Simulation summary

When the (010) surface of Nb5Ge in Cmmm (6.8 Å film) is calculated with r²SCAN, the surface formation energy is 2.69 J/m^2.
When the Ti2ZnAl(110) surface in P4/mmm (5.9 Å thick layer) is calculated with DFT-LDA (remark: doubtful: it includes the strain energy of another functional's geometry), the surface formation energy is 2.20 J/m^2.
We ran r²SCAN on the ZnAl4As4Se(11-20) surface in R3m (4.0 Å thick layer) and found that its surface formation energy is 0.62 J/m^2.
When the In3Se(10-10) surface in R-3m (4.5 Å thick layer) is calculated with GGA-PBEsol, the surface formation energy is 0.42 J/m^2.
We ran GGA-PBEsol on the ordered Ga0.25Al0.75P0.5As0.5(11-20) surface in P3m1 (9.8 Å thick layer) and found that its surface formation energy is 0.77 J/m^2.
When the HfTiNbSn(110) surface in P4mm (7.4 Å thick layer) is calculated with HSE (remark: doubtful: it includes the strain energy of another functional's geometry), the surface formation energy is 1.69 J/m^2.
We ran HSE12s on the (0001) surface of RhCu2 in P-3m1 (18.8 Å film) (remark: doubtful: it includes the strain energy of another functional's geometry) and found that its surface formation energy is 1.39 J/m^2.
When the VCu2(11-20) surface in P6/mmm (8.3 Å thick layer) is calculated with GGA-PBEsol, the surface formation energy is 2.52 J/m^2.
When the K2PbSeTe(010) surface in P21/m (6.8 Å thick layer) is calculated with GGA-PBEsol, the surface formation energy is 0.25 J/m^2.
We ran MACE-MPA-0 (machine-learned potential) on the RuAl2(001) surface in I4/mmm (16.8 Å thick layer) and found that its surface formation energy is 1.58 J/m^2.
When the AgCdGaTe3(010) surface in Cm (8.9 Å thick layer) is calculated with WC (remark: doubtful: it includes the strain energy of another functional's geometry), the surface formation energy is 0.28 J/m^2.
When the (100) surface of Mg4Sn3 in Immm (8.1 Å film) is calculated with MACE-MPA-0 (machine-learned potential), the surface formation energy is 0.55 J/m^2.
When the PtBiS(001) surface in P213 (9.4 Å thick layer) is calculated with r2SCAN+SOC (remark: doubtful: it includes the strain energy of another functional's geometry), the surface formation energy is 0.41 J/m^2.
When the Ta5Rh(110) surface in P4/mmm (6.9 Å thick layer) is calculated with PET-OMAD-S (machine-learned potential), the surface formation energy is 2.56 J/m^2.
We ran GGA-PBEsol on the TiVC(100) surface in I-4m2 (4.1 Å thick layer) and found that its surface formation energy is 2.23 J/m^2.
We ran N12 on the Hf5Ru6Sn(001) surface in Immm (20.4 Å thick layer) (remark: doubtful: it includes the strain energy of another functional's geometry) and found that its surface formation energy is 2.73 J/m^2.
We ran HSE on the (110) surface of Y8FeGa2 in C2/m (4.8 Å film) (remark: doubtful: it includes the strain energy of another functional's geometry) and found that its surface formation energy is 0.89 J/m^2.
When the Zr2TaGe6(001) surface in C222 (13.9 Å thick layer) is calculated with r2SCAN+rVV10, the surface formation energy is 1.81 J/m^2.
We ran HSE on the FeB-type ZrGe(001) surface (8.1 Å thick layer) (remark: doubtful: it includes the strain energy of another functional's geometry) and found that its surface formation energy is 1.46 J/m^2.
We ran GGA-PBEsol on the MoCu4(110) surface in I4/mmm (5.4 Å thick layer) and found that its surface formation energy is 2.31 J/m^2.
When the Mg2NiO3(11-20) surface in P-3m1 (8.9 Å thick layer) is calculated with r2SCAN+rVV10, the surface formation energy is 2.59 J/m^2.
We ran GGA-PBEsol on the BaScSi(101) surface in P4/nmm (8.0 Å thick layer) and found that its surface formation energy is 0.97 J/m^2.
We ran r²SCAN on the ZrS2(100) surface in P21/m (19.2 Å thick layer) and found that its surface formation energy is 0.24 J/m^2.
When the MgY2(001) surface in Cmcm (10.8 Å thick layer) is calculated with r²SCAN, the surface formation energy is 1.03 J/m^2.